First-principles data

We ran DFT-r2SCAN on distrontium cuprate [Immm, No. 71] and found that its density of states within about 0.2 eV of the Fermi level is 0.120 states/eV per atom.
We ran revPBE on the (10-10) surface plane of VTa2C3 [P-3m1, No. 164] (slab thickness = 8.1 Å) and found that its density of states within about 0.2 eV of the Fermi level is 0.402 states/eV per atom.